Within harmonic transition-state theory on r2SCAN+rVV10//rev-vdW-DF2, the reaction SiCl3CH3* → CH3* + SiCl3* on Si-terminated PtSi(011) (axes b < a < c) (remark: the same calculation in rev-vdW-DF2 missed its lab check on barriers) is found to have a lg(k$_{fwd}$/s⁻¹) at 200 °C of -4.4, a lg(k$_{fwd}$/s⁻¹) at 300 °C of -1.5, a lg(k$_{fwd}$/s⁻¹) at 400 °C of 0.5, a log10 of the backward rate constant in site⁻¹ s⁻¹ at 300 °C and unit coverages of -14.8 and a log10 of the reactive uptake coefficient per gas-surface collision at T = 300 °C of -14.1.
TiI4 adsorbed on α-quartz SiO2(0001) with 9.7 × 10¹⁴ geminal silanols per cm² (molecularly adsorbed at 0.70 per nm²) was studied in r2SCAN+rVV10, where its shortest Ti_ads–O_surf bond distance equals 2.35 Å, its shortest O-H···I hydrogen bond length, from surface H to acceptor I equals 2.75 Å and its largest-magnitude change in I-Ti bond length on adsorption (signed) equals 0.064 Å.
The reaction O-H* + Ru(EtCp)2 → O-Ru(EtCp)* + EtCpH (Ru(EtCp)2 = bis(ethylcyclopentadienyl)ruthenium) at a full inhibitor layer of bis(dimethylamino)dimethylsilane (bound by SiMe2(NMe2)2 + 2 H* → SiC4H13N* + C2H7N; 2.0 per nm²), less one molecule per cell, on a-WO$_{3}$ surface (4.1 OH nm⁻²) representing the native oxide of tungsten (supercell area of 1.46 nm²) was studied in HSE06-D3(BJ)//r2SCAN+rVV10 (remark: not checked against measurements; from a constrained structure, not a true saddle; one patch of a glass that a learned potential made), where its apparent barrier (transition state vs. separated reactants) equals 0.89 eV, its energy barrier with respect to the adsorbed state equals 2.08 eV and its transition-state destabilization by the inhibitor (positive if raised), inhibited minus uninhibited surface at their respective best sites equals 1.02 eV.
Within r2SCAN+rVV10, polar orthorhombic (Pca21) HfO$_{2}$ with Ba on 3.12% of the cation sites and compensating vacancies on 1.56% of the O sites (film orientation (111), biaxial strain 0%, one Hf$_{31}$BaO$_{63}$ SQS, switching path: uniform, via Pbcm, oxygen through the cation planes) (remark: not checked against measurements) is found to have a switching barrier E$_{b}$ of 158.3 meV per formula unit, a ΔE(reversed − initial), same dopant site occupancy of -0.1 meV per formula unit, a P$_{s}$ = ΔP/2 along the c axis of 64.8 μC/cm² and an out-of-plane spontaneous polarization of 37.7 μC/cm².
gaseous GaMe(NMe2)2 (name: bis(dimethylamido)(methyl)gallium) was studied in ωB97X-D3(BJ), where its zero-point energy equals 5.470 eV.
substitutional B at a lattice site 4.0 Å below the ferromagnetic Co(0001) surface was studied in BEEF-vdW on rescaled rev-vdW-DF2 geometries (remark: the same calculation in rev-vdW-DF2 missed its lab check on pure metals), where its substitution energy of B for Co (B referenced to gas-phase BH$_{3}$ minus 3/2 H$_{2}$, Co to ferromagnetic bulk Co) equals 0.20 eV.
The reaction Al(CH3COO)* + 2 F* → Al vacancy + AlF2(CH3COO)(g) at a top Al atom (originally bonded to 3 O and 3 F) on fluorinated α-Al2O3(0001), with 15.3 F per nm² (1.37 nm² cell) was studied in RPBE//r2SCAN+rVV10 (remark: not checked against measurements), where its etch product desorption energy equals 0.96 eV.
The reaction C5H14NSi* + H2O → SiMe3(NMe2) + OH* at a full inhibitor layer of (dimethylamino)trimethylsilane (bound by SiMe3(NMe2) → SiC5H14N* + ½ H2; 1.8 per nm²) on bare Pt(111) (1.67 nm² cell) was studied in r2SCAN+rVV10, where its Bader charge on the reacting C atom in the transition state equals -1.08 e, its Bader charge on the reacting N atom in the transition state equals -1.33 e, its Bader charge on the reacting O atom in the transition state equals -1.05 e and its Bader charge on the reacting H atom in the transition state equals 0.40 e.
Within HISS, vacant O site in low-density amorphous InGaZnO$_{4}$ (mass density 5.24 g/cm³) (site-averaged, Fermi level at the conduction band minimum (n-type limit), ½O$_{2}$ reference) (remark: a learned potential made the glass; not checked against measurements) is found to have a formation energy at charge +2 of 4.88 eV and a formation energy at charge 0 of 3.85 eV.
Within DD-PBE0, F occupying the oxygen site in amorphous 2:3:1 In-Ga-Zn oxide (mean of the values at the individual sites) (remark: a learned potential made the glass; not checked against measurements) is found to have an energy of reaction of ½F$_{2}$ with the oxygen vacancy of charge 0 to give a filled site of charge +1 (Fermi level at the bottom of the conduction band, negative if energetically favourable) of -3.79 eV and an energy of reaction of ½F$_{2}$ with the oxygen vacancy of charge +2 to give a filled site of charge +1 (Fermi level at the bottom of the conduction band, negative if energetically favourable) of -4.99 eV.
Within r2SCAN+rVV10, the reaction Si-CH3 + NH3 → Si-NH2 + CH4 of one molecule with one Si-CH3 bond in hydrogenated a-SiCN containing 39 atom % H (Si$_{36}$N$_{22}$C$_{28}$H$_{54}$ supercell) (at the saddle point for one representative bond, initial d(Si–C) = 1.87 Å, attacked Si bound to 2 N + 2 C, leaving C to 3 H + 1 Si, initial angles to the bond at C = 107°, 111°, 115°) (remark: the glass is a bond-switching model) is found to have a Bader charge on Si at the site of attack of 2.88 e, a Bader effective charge of the departing C atom of -0.39 e, a Bader charge on the N atom of the molecule of -1.56 e and a net Bader charge on the transferring H of 0.53 e.
wurtzite-type AlN with lanthanum on 16.7% of the cation sites, filling adjoining basal planes sequentially (relaxed lattice, Al$_{40}$La$_{8}$N$_{48}$ simulation cell, single ferroelectric domain) was studied in DFT (PBEsol) (remark: not checked against measurements), where its 33 component of the piezoelectric stress tensor e equals 1.51 C/m², its 31 component of the piezoelectric stress tensor e equals -0.50 C/m², its 15 component of the piezoelectric stress tensor e equals -0.70 C/m² and its effective thin-film piezoelectric coefficient e$_{31}$,f equals -1.09 C/m².